DFT results

| Formula | Symmetry | Functional | Remark | Energy of mixing from NbIr3Al2 and NbIr3Si2 in the P4/mmm structure [meV/atom] |
|---|---|---|---|---|
| Nb2Ir6Al3Si | I4mm | GGA-PBEsol | doubtful | -33.20 |